Calculated properties

Sr<sub>2</sub>IrRuFe<sub>2</sub>Si<sub>4</sub> [#21] was studied in PET-OMat-S (machine-learned potential) (remark: without LO-TO splitting), where its highest phonon wavenumber at q = 0 (without LO–TO splitting) equals 430 1/cm.

Within GGA-PBEsol, Cd4SSe2Te [R3m] (remark: without LO-TO splitting) is found to have a highest phonon wavenumber at q = 0 (without LO–TO splitting) of 271 1/cm.

Within optB88-vdW, Cu3Au-type VIr<sub>3</sub> (+3% [001] uniaxial strain, lateral dimensions fixed) (remark: without LO-TO splitting) is found to have a highest phonon wavenumber at q = 0 (without LO–TO splitting) of 168 1/cm.

Within GGA-PBEsol, AgIn2AsTe2 [I-4m2] (remark: without LO-TO splitting) is found to have a highest phonon wavenumber at q = 0 (without LO–TO splitting) of 204 1/cm.

Hf2PtS6 [P-3m1] was studied in r2SCAN+D3(BJ) (remark: without LO-TO splitting), where its highest phonon wavenumber at q = 0 (without LO–TO splitting) equals 341 1/cm.

Experimentally, unstrained GaSe (γ, R3m) has a highest zone-centre phonon of 307.4 cm⁻¹ (single crystal, 298 K, A1 mode, Raman scattering). gamma-gallium monoselenide (applied [11-20]–[1-100] shear of +3%) was studied in rVV10 (remark: without LO-TO splitting), where its highest phonon wavenumber at q = 0 (without LO–TO splitting) equals 287 1/cm.

Within GGA-PBEsol, CdAl4As4S [R3m] (+1.5% biaxial strain in the (0001) plane) (remark: without LO-TO splitting) is found to have a highest phonon wavenumber at q = 0 (without LO–TO splitting) of 442 1/cm.

Within GGA-PBEsol, Cd4ZnS3Se2 [R3m] (remark: without LO-TO splitting) is found to have a highest phonon wavenumber at q = 0 (without LO–TO splitting) of 315 1/cm.

Within rVV10, monoclinic diarsenic triselenide (uniaxial strain ∥ [001]: -2%) (remark: without LO-TO splitting) is found to have a highest phonon wavenumber at q = 0 (without LO–TO splitting) of 258 1/cm.

Ti3Pt2Au [P4/mmm] was studied in GGA-PBEsol (remark: without LO-TO splitting), where its highest phonon wavenumber at q = 0 (without LO–TO splitting) equals 246 1/cm.

sodium yttrium oxide [#194] was studied in GGA-PBEsol (remark: without LO-TO splitting), where its highest phonon wavenumber at q = 0 (without LO–TO splitting) equals 519 1/cm.

3R-niobium(IV) selenide [#160] ((0001) biaxial strain, ε = +0.5%) was studied in r2SCAN+D3(BJ) (remark: without LO-TO splitting), where its highest phonon wavenumber at q = 0 (without LO–TO splitting) equals 282 1/cm.

NaRb<sub>2</sub>TlF<sub>6</sub> [#148] was studied in r²SCAN (remark: without LO-TO splitting), where its highest phonon wavenumber at q = 0 (without LO–TO splitting) equals 486 1/cm.

Within MACE-MPA-0 (machine-learned potential), TiGaB [#187] ((0001) biaxial strain, ε<sub>∥</sub> = +1%, ε<sub>⊥</sub> = 0) (remark: without LO-TO splitting) is found to have a highest phonon wavenumber at q = 0 (without LO–TO splitting) of 600 1/cm.

Within SevenNet-l3i5 (machine-learned potential), Ca2Au2PSb [P3m1] (at 4 GPa) (remark: without LO-TO splitting) is found to have a highest phonon wavenumber at q = 0 (without LO–TO splitting) of 202 1/cm.

tetragonal VIr was studied in r²SCAN (remark: without LO-TO splitting), where its highest phonon wavenumber at q = 0 (without LO–TO splitting) equals 244 1/cm.

In<sub>3</sub>AlP<sub>2</sub>As<sub>2</sub> [#160] was studied in GGA-PBEsol (remark: without LO-TO splitting), where its highest phonon wavenumber at q = 0 (without LO–TO splitting) equals 359 1/cm.

Zr<sub>4</sub>IrCu [#65] was studied in HISS (remark: without LO-TO splitting), where its highest phonon wavenumber at q = 0 (without LO–TO splitting) equals 235 1/cm.

Within GGA-PBEsol, Ti<sub>2</sub>Cr<sub>2</sub>C<sub>3</sub> [#12] (remark: without LO-TO splitting) is found to have a highest phonon wavenumber at q = 0 (without LO–TO splitting) of 772 1/cm.

Within GGA-PBEsol, In<sub>4</sub>AlAs<sub>3</sub>Sb<sub>2</sub> [#160] ((0001) biaxial strain, ε<sub>∥</sub> = +1.5%, ε<sub>⊥</sub> = 0) (remark: without LO-TO splitting) is found to have a highest phonon wavenumber at q = 0 (without LO–TO splitting) of 298 1/cm.

Within PET-OMat-S (machine-learned potential), ordered Hf<sub>2</sub>Ge<sub>0.5</sub>Si<sub>0.5</sub> [#97] (remark: without LO-TO splitting) is found to have a highest phonon wavenumber at q = 0 (without LO–TO splitting) of 319 1/cm.

Within HSE, Li3Tl [Fm-3m] (at 4.5 GPa) (remark: without LO-TO splitting) is found to have a highest phonon wavenumber at q = 0 (without LO–TO splitting) of 400 1/cm.

Within LDA, PdSi<sub>2</sub> [#225] (remark: without LO-TO splitting) is found to have a highest phonon wavenumber at q = 0 (without LO–TO splitting) of 275 1/cm.

Within HSE, V<sub>2</sub>MoCr [#225] (uniaxial strain ∥ [110]: +1.5%) (remark: without LO-TO splitting) is found to have a highest phonon wavenumber at q = 0 (without LO–TO splitting) of 328 1/cm.